We ran LC-ωPBE on an unsaturated bond on a C atom bonded to three Si atoms, close to the interface of SiO$_{2}$ on 4H-SiC(11-20) (0.8 Å into the 4H-SiC from interface 2, total charge 0, reaction: C• + H2 → C-H + H) (remark: one path at one site in one model; the same calculation in HSE06 missed its lab check) and found that its energy of the initial state relative to the neutral dangling bond alone and H2 in the gas is 0.11 eV, its energy of the transition state relative to the neutral dangling bond alone and H2 in the gas is 1.08 eV, its energy of the final state relative to the neutral dangling bond alone and H2 in the gas is 0.22 eV and its reaction energy from separated reactants to separated products is 0.13 eV.
When a Si dangling bond (backed by three Si) near the interface of SiO2 on Si(001) (0.7 Å into the Si from interface 2, total charge 0, reaction: Si• + H2 → Si-H + H) is calculated with LC-ωPBE (remark: one path at one site in one model; the released atom ends up bonded, not free; an end point may not be fully relaxed; the same calculation in HSE06 missed its lab check), the energy of the initial state relative to the neutral dangling bond alone and H2 in the gas is 0.05 eV and the reaction energy from separated reactants to separated products is 0.98 eV.